Calculated properties

| formula | symmetry | system | method | mean density of states in a window of roughly ±0.4 eV centred on EF [states/eV per atom] |
|---|---|---|---|---|
| orthorhombic Y4As3Te | Pmmm, #47 | phosphorus-for-tellurium substitution, 1 in 4 | r2SCAN | 0.199 |
| V2PdCu | P4/mmm | - | HSE06 | 0.622 |
| cubic Fr2WF6 | Fm-3m, #225 | - | MS2 | 0.935 |
| cubic TaPdCu4 | F-43m, #216 | - | PBEsol | 0.464 |
| hexagonal BaLaTe2 | P63/mmc, #194 | neutral lanthanum monovacancy, 32-atom cell | PBEsol | 0.401 |
| orthorhombic Ga5NAs4 | Imm2, #44 | - | r²SCAN+SOC | 0.020 |
| trigonal Hf2Ta2SSe7 | P3m1, #156 | - | rev-vdW-DF2 | 0.365 |
| Hf3Si | Pm-3n | - | HSE06 | 0.872 |